First-principles data

Formula	Symmetry	Method	Crystallographic density Dx [g/cm³]	Signed distance to the hull of all other phases (positive above) [meV/atom]
Mn3TiO8	P-1	r2SCAN+U	4.68	14